Al [Fm-3m] was studied in PET-OMat-S (machine-learned potential), where its B0 equals 76 GPa. Experiment gives it a bulk modulus of 75.5 GPa (99.996% purity).
WPI [P-6m2] was studied in PBE+D3(BJ), where its formation energy from the elements equals 0.21 eV per atom.